With r²SCAN, we obtain for Zr(PO4)F (C2/c) a conduction-band density-of-states effective mass of 3.7 m_0, an effective density of states in the conduction band at 300 K of 1.8e+20 cm^-3, an energy separation to the next conduction band of 0.23 eV, a hole mass of 5.9 m_0, a hole DOS effective mass of 12 m_0 and a Nv at 300 K of 9.9e+20 cm^-3.
With r²SCAN, we obtain for C3Ga3Mo4Sc2 (#15) a Sc 3d electron count per atom (filled states) of 1.8, a mean energy of the filled scandium 3d states measured from the Fermi level of -2.54 eV, a Mo 4d electron count per atom (filled states) of 5.1, a mean energy of the filled molybdenum 4d states measured from the Fermi level of -3.39 eV, a Ga 4s electron count per atom (filled states) of 1.0 and a mean energy of the filled gallium 4s states measured from the Fermi level of -7.02 eV.